Simulation summary

With DFT-HSE06, we obtain for Sc on Hf's site next to a vacancy of O in HfZrO4 (space group Pc) (on the O site with 2 Hf + 2 Zr neighbours at a mean 2.19 Å, net spin 1 μB at charge -2 and 0 μB at charge -3, in a metastable form at charge -3) (remark: the pair isn't bound at some charges; the host also self-traps holes; such energies were too low in their lab check) a vertical emission energy if radiative (hole capture at charge -3) of 4.79 eV.